compound	system	theory	remark	result
a-SiO2-coated a-InGaZnO4	O atom (bonded to 3 Si at 1.74 to 1.77 Å; 4.5 Å from the defect's centre; 5.7 Å into the amorphous SiO2 from the interface) at an O vacancy (charge +2; 3.2 Å into the amorphous SiO2 from the interface) in a stack	PBEsol ΔSCF on HSE06 geometries	atoms' shifts narrowly missed their lab check; one small model of the interface; includes a wider rearrangement of the stack; atoms move off their sites	core-hole screening contribution to the O 1s shift with respect to the same atom in the absence of the defect -0.29 eV
(0001) face of wurtzite-structure ZnO after hydroxylation, carrying 5.6 OH bridges per nm²	surface O atom (bonded to H and Zn, and to O of the adsorbate; donating an H bond to O; 0.5 Å above the adsorbate-free surface's top heavy atom) beside adsorbed atomic O, adsorbed at a surface density of 0.92 × 10¹⁴ per cm²	r2SCAN ΔSCF on r2SCAN+rVV10 geometries	the slab has an unscreened polarization field; a bond of the surface opens; less sure, as electrons probably drifted into a level that the hole pulls down	ΔBE_final(O 1s) vs. substrate peak 0.78 eV